Calculated properties

ZnMgPI (Pmm2, No. 25) was studied in DFT-LDA (remark: doubtful), where its hole mass (harmonic mean over directions) equals 0.635 m_e.

Within PET-MAD-S 1.6 (machine-learned potential), Ga2Cu2SeTe3 (Amm2, No. 38) is found to have a shear modulus (Hill average) of 22.86 GPa, a Young's modulus (Hill average) of 59.97 GPa, a highest zone-centre vibration of the computed cell of 238.5 cm⁻¹, an energy relative to the C2 order of 60.12 meV/atom, a Poisson's ratio (Hill average) of 0.311 and a longitudinal speed of sound in a polycrystal of 3.800 km/s.

Within r2SCAN+D3(BJ), NbZr2Hf2S10 (P3m1, No. 156) (-0.5% (0001) biaxial strain) is found to have a volume of 22 Å³ per atom.

Within HSE06 hybrid DFT, NpSbS (P4/nmm, No. 129) is found to have a calculated band gap of 0.0 eV.